According to HISS, V_O near the a-Al2O3/a-InGa3Zn2O8 interface (3.9 Å into the amorphous InGa3Zn2O8 from interface 2, at a site bonded to 2 Ga + 1 Zn) (remark: one site in one model; shallow levels aren't counted; a lower structure may be missing) has a q(EF = E_VBM), a-InGa3Zn2O8 of 2 e and a stable charge state with the Fermi level at the conduction band minimum of a-InGa3Zn2O8 of 0.00 e.

At the LAK on r2SCAN geometries level, a Zn atom (bonded to 4 O; 3.82 Å from the defect) at an O vacancy (charge 0; the missing O was bonded to 1 In, 2 Ga and 1 Zn; nearest metals In at 1.4 Å, Ga at 1.8 Å, Zn at 2.5 Å, Ga at 2.5 Å and Ga at 3.5 Å) in amorphous 1:2:1 indium-gallium-zinc oxide (remark: such values missed their lab check; a learned potential made the glass) shows a ⁶⁷Zn quadrupolar coupling constant C_Q of -22.3 MHz.

According to CCSD(T)//ωB97X-D3(BJ), the gas-phase dissociative electron attachment e⁻ + SiH2(tBu) → SiH2 + tBu⁻ (remark: not checked against measurements) has a thermochemical threshold at 0 K of 2.38 eV.

According to r2SCAN-D4//PBE0-D3(BJ), the gas-phase reaction Zr(NEt2)4 + NH3 → Zr(NH2)(NEt2)3 + HNEt2 (remark: not checked against measurements; the barrier from the reactants' complex may be much higher) has a ΔH^‡ at 298 K for one step, referenced to isolated reactants of 14.2 kJ mol⁻¹.